Calculated properties

bare TiN(100), dicarbonyl(methylcyclopentadienyl)(nitrosyl)molybdenum adsorbed, 1.16 nm² cell by rev-vdW-DF2//r2SCAN+rVV10 (remark: not checked against measurements) => ΔE_ads for the molecularly adsorbed state (negative = stable) -2.28 eV
oxidation of the Ge-Sn bond in the GeSn cluster model GeF3-SnH3 by aqueous peracetic acid, 3 further explicit waters, etchant at 1 mol/L, multistep oxidation by ωB97M-V/C-PCM//B3LYP-D4 (remark: this method missed its lab check) => Gibbs energy of the fourth transition state relative to the separated reactants (Sn-O forms and Sn-O breaks, 25 °C) 9.8 kJ/mol, Gibbs energy of the fourth intermediate relative to the separated reactants (with the bond broken and nothing in its place, 25 °C) 9.2 kJ/mol, Gibbs energy of the fifth transition state relative to the separated reactants (Ge-O forms and O-O breaks, 25 °C) 69.1 kJ/mol, Gibbs free energy of the product complex relative to the separated reactants at 25 °C -369.4 kJ/mol
MoOF4* + Si* → MoOF3* + SiF* step on the (110) surface of Mo by RPBE//rev-vdW-DF2 (remark: this method puts whole depositions too far uphill) => reaction energy with each species adsorbed separately -1.24 eV
amorphous SiO2 with a surface OH density of 4.1 nm⁻², band of the bend of CH bonded to two C and Hf (mixed with the C-C stretch of CH bonded to two C and Hf; the 3rd highest in wavenumber of 6 such; 2 modes per cell) at the reacting site after the step O-H* + O-Hf(C5H5)(NMe2)2* → (O)2Hf(C5H5)(NMe2)* + HNMe2 (earlier: HfCp(NMe2)3 binds at O-H and loses NMe2 as HNMe2), 1.5 nm² cell by rev-vdW-DF2 (remark: not checked against measurements; one small patch, and a learned potential made the glass; the product may have lower forms) => I_IR per cell (E ⊥ surface) 2.9 km/mol
Si0.5Ge0.5(100)(2×1) with one H per dimer atom, etch step (*Ge)(*GeH)(*Si)SiF + HF(g) → (*Ge)(*Si)SiF2 + *GeH2 (HF breaking the Si-Ge dimer bond), at a site where one Si atom starts bonded to F at 1.61, Si at 2.36, Ge at 2.39, Ge at 2.45 Å, 1.22 nm² cell by RPBE//r2SCAN+rVV10 (remark: r2SCAN+rVV10 missed its lab check on barriers; one random arrangement of the alloy) => intrinsic activation energy (relative to the adsorbed reactant) 1.37 eV, transition state energy with respect to the separated reactants 1.31 eV, reverse activation energy 2.24 eV
CCCHCHCHO(a) → CHCHCHCC(a) + O(a) on the Cu(111) facet by r2SCAN+rVV10//rev-vdW-DF2 (remark: not checked against measurements) => reaction energy with each species adsorbed separately 0.26 eV
CH3C(CH)CHC(CH3)CH2O(a) → CH3C(C)CHC(CH3)CH2O(a) + H(a) on the Ru(0001) facet by RPBE//rev-vdW-DF2 => intrinsic activation energy of the surface step, from the adsorbed reactant 0.22 eV
diamond cubic Si, Zn–Fe complex (Zn_Si–Fe_i), charge 0, spin 2, about Cs symmetry, nucleus: Si with 3 Si at 2.34 to 2.35 Å, 1 Zn at 2.43 Å and 1 Fe at 2.74 Å, 2.74 Å from the atom with the most spin by HSE => net unpaired spin inside the atomic Voronoi polyhedron 0.039 electrons, local s-channel spin population (PAW-sphere projection) 0.006 electrons, PAW-sphere p spin population of the atom 0.013 electrons, d-orbital spin population in the atom's PAW sphere 0.001 electrons